HSE06@PBE gives dolomite-type B<sub>2</sub>CaO<sub>6</sub>Sn (at 3 GPa) a calculated smallest direct gap of 6.318 eV.

GW (G0W0@PBEsol) predicts that ordered Sn<sub>0.5</sub>Si<sub>0.5</sub>O<sub>2</sub> (space group Cmmm) (+2% biaxial strain in the (001) plane) has a calculated smallest direct gap of 3.789 eV.

DFT-PBE gives rutile titania a calculated smallest direct gap of 1.850 eV. Measurements on it find a smallest direct gap of 3.2 eV (rutile).

HSE06@PBE predicts that SnSi7 (space group Pm) has a calculated smallest direct gap of 0.789 eV.